## tetragonal barium gold germanide (BaAuGe$_{3}$) [No. 107], with the lattice vectors of BaIrGe$_{3}$
DFT (r2SCAN) results
density of electronic states g(E) within roughly 0.2 eV on either side of the Fermi level: 0.207 states/eV per atom
polarization-averaged intraband plasma energy: 5.140 eV
intraband plasma energy for polarisation parallel to the basal plane: 6.048 eV
c-axis Drude plasma frequency: 2.470 eV
ρ × λ (directional average): 19.35 10⁻¹⁶ Ω m²
bulk resistivity × MFP, basal plane: 14.31 10⁻¹⁶ Ω m²

## γ-AlTi [No. 123]
WC+SOC results
density of electronic states g(E) within roughly 0.2 eV on either side of the Fermi level: 0.919 states/eV per atom
mean Fermi speed: 3.658 10⁵ m/s

## trigonal intermetallic MgYAlSn$_{2}$ [No. 156], with the lattice vectors of MgYAlGe$_{2}$
r2SCAN+SOC results
density of electronic states g(E) within roughly 0.2 eV on either side of the Fermi level: 0.161 states/eV per atom

## cubic intermetallic V$_{3}$In [No. 223], at 6 GPa
hybrid DFT (HSE06) results
density of electronic states g(E) within roughly 0.2 eV on either side of the Fermi level: 1.298 states/eV per atom

## monoclinic intermetallic Ag$_{4}$Al [No. 12]
DFT (r2SCAN) results
density of electronic states g(E) within roughly 0.2 eV on either side of the Fermi level: 0.272 states/eV per atom
polarization-averaged intraband plasma energy: 8.339 eV
ρ × λ (directional average): 9.403 10⁻¹⁶ Ω m²

## Ta3W2Nb [P4/mmm]
DFT (LDA) results
density of electronic states g(E) within roughly 0.2 eV on either side of the Fermi level: 0.953 states/eV per atom

## cubic Al$_{2}$NOSc$_{6}$ [No. 225]
TM results
density of electronic states g(E) within roughly 0.2 eV on either side of the Fermi level: 0.551 states/eV per atom

## orthorhombic CN$_{2}$NbRu$_{2}$ [No. 38]
SCAN results
density of electronic states g(E) within roughly 0.2 eV on either side of the Fermi level: 0.535 states/eV per atom

## tetragonal calcium rhodium phosphide (CaRhP) [No. 109]
DFT (r2SCAN) results
density of electronic states g(E) within roughly 0.2 eV on either side of the Fermi level: 0.433 states/eV per atom
polarization-averaged intraband plasma energy: 3.331 eV
intraband plasma energy for polarisation parallel to the basal plane: 3.401 eV
c-axis Drude plasma frequency: 3.188 eV
ρ × λ (directional average): 21.73 10⁻¹⁶ Ω m²
bulk resistivity × MFP, basal plane: 18.51 10⁻¹⁶ Ω m²

## tetragonal intermetallic La$_{4}$AuGa [No. 123]
WC results
density of electronic states g(E) within roughly 0.2 eV on either side of the Fermi level: 1.090 states/eV per atom

## Mn2SnS4 [Cmmm], +1.5% shear strain between [010] and [100]
DFT-PBEsol results
density of electronic states g(E) within roughly 0.2 eV on either side of the Fermi level: 0.120 states/eV per atom
largest local spin magnetic moment μ$_{spin}$: 4.107 μB
E$_{strain}$: 0.490 meV per atom
shear stress: 0.556 GPa

## hexagonal intermetallic ZrAl$_{2}$ [No. 191], -4.5% strain applied along the [1-100] axis
DFT-PBEsol results
density of electronic states g(E) within roughly 0.2 eV on either side of the Fermi level: 0.373 states/eV per atom
mean Fermi speed: 6.418 10⁵ m/s
applied uniaxial stress (σ > 0 for tension): -9.861 GPa

## tetragonal intermetallic CdZrZn$_{2}$ [No. 123]
SOGGA results
density of electronic states g(E) within roughly 0.2 eV on either side of the Fermi level: 0.447 states/eV per atom
mean Fermi speed: 6.211 10⁵ m/s

## tetragonal molybdenum ruthenium silicide (MoRu$_{3}$Si$_{2}$) [No. 123]
HSEsol results
density of electronic states g(E) within roughly 0.2 eV on either side of the Fermi level: 0.272 states/eV per atom

## ZrHf3N4 [I4/mmm], on the lattice of ZrTi3N4
SG4 results
density of electronic states g(E) within roughly 0.2 eV on either side of the Fermi level: 0.259 states/eV per atom

## PdAuAgIn2 [P3m1]
DFT (LDA) results
density of electronic states g(E) within roughly 0.2 eV on either side of the Fermi level: 0.375 states/eV per atom

## NbZnI4 [C2/m], on the lattice of NbCdI4
BEEF-vdW results
density of electronic states g(E) within roughly 0.2 eV on either side of the Fermi level: 0.757 states/eV per atom

## monoclinic intermetallic MoAl [No. 8], with the lattice vectors of VAl
HISS results
density of electronic states g(E) within roughly 0.2 eV on either side of the Fermi level: 0.431 states/eV per atom

## orthorhombic intermetallic KAg$_{2}$ [No. 74]
hybrid DFT (HSE06) results
density of electronic states g(E) within roughly 0.2 eV on either side of the Fermi level: 0.314 states/eV per atom
Voigt–Reuss–Hill shear modulus: 10.25 GPa
Young's modulus (Voigt–Reuss–Hill average): 26.89 GPa
VRH Poisson's ratio: 0.312
polycrystalline longitudinal sound velocity: 2.735 km s⁻¹
S-wave velocity of the polycrystalline material: 1.431 km s⁻¹

## trigonal Se$_{3}$TeZr$_{2}$ [No. 156], with the lattice vectors of Pt$_{2}$Se$_{3}$Te
rev-vdW-DF2 results
density of electronic states g(E) within roughly 0.2 eV on either side of the Fermi level: 0.230 states/eV per atom

## orthorhombic lutetium ruthenium phosphide (Lu$_{2}$RuP) [No. 38], with the lattice vectors of La$_{2}$RuP
hybrid DFT (HSE06) results
density of electronic states g(E) within roughly 0.2 eV on either side of the Fermi level: 0.509 states/eV per atom
mean Fermi speed: 3.808 10⁵ m/s

## trigonal intermetallic VTaNb [No. 156], with the lattice vectors of TiTaNb
hybrid DFT (HSE06) results
density of electronic states g(E) within roughly 0.2 eV on either side of the Fermi level: 1.231 states/eV per atom
mean Fermi speed: 3.290 10⁵ m/s

## tetragonal intermetallic HfNb$_{2}$Mo [No. 123], shear strain of +4.5% between the [001] and [100] directions
DFT-PBEsol results
density of electronic states g(E) within roughly 0.2 eV on either side of the Fermi level: 1.186 states/eV per atom
mean Fermi speed: 4.322 10⁵ m/s
E$_{strain}$: 4.590 meV per atom
shear stress: 1.887 GPa

## NbRuIrCo [Pmmm]
mBEEF results
density of electronic states g(E) within roughly 0.2 eV on either side of the Fermi level: 0.704 states/eV per atom
mean Fermi speed: 4.449 10⁵ m/s

## monoclinic intermetallic CoCuAl$_{5}$ [No. 8]
DFT (r2SCAN) results
density of electronic states g(E) within roughly 0.2 eV on either side of the Fermi level: 0.410 states/eV per atom

## Pt2AgAu [P2/m]
r2SCAN+SOC results
density of electronic states g(E) within roughly 0.2 eV on either side of the Fermi level: 0.466 states/eV per atom
mean Fermi speed: 6.119 10⁵ m/s

## orthorhombic hafnium tungsten silicide (HfWSi) [No. 69]
DFT-PBEsol results
density of electronic states g(E) within roughly 0.2 eV on either side of the Fermi level: 0.637 states/eV per atom
Voigt–Reuss–Hill shear modulus: 118.5 GPa
Young's modulus (Voigt–Reuss–Hill average): 299.2 GPa
polarization-averaged intraband plasma energy: 3.797 eV
ρ × λ (directional average): 14.27 10⁻¹⁶ Ω m²
VRH Poisson's ratio: 0.262

## HfPbSe3Te [P3m1]
HSE06+D3(BJ) results
density of electronic states g(E) within roughly 0.2 eV on either side of the Fermi level: 0.109 states/eV per atom

## La4O [Pm-3m], -2.4% biaxial strain in the (110) plane, other dimensions held
TM results
density of electronic states g(E) within roughly 0.2 eV on either side of the Fermi level: 1.038 states/eV per atom
E$_{strain}$: 13.79 meV per atom
average of the two in-plane principal stresses (tension taken as positive): -3.285 GPa

## LaSc2AlN4 [R3m]
rev-vdW-DF2 results
density of electronic states g(E) within roughly 0.2 eV on either side of the Fermi level: 0.056 states/eV per atom

## tetragonal tin telluride (SnTe$_{2}$) [No. 139]
rev-vdW-DF2 results
density of electronic states g(E) within roughly 0.2 eV on either side of the Fermi level: 0.617 states/eV per atom

## CdSn3Se4 [P4/mmm]
WC results
density of electronic states g(E) within roughly 0.2 eV on either side of the Fermi level: 0.112 states/eV per atom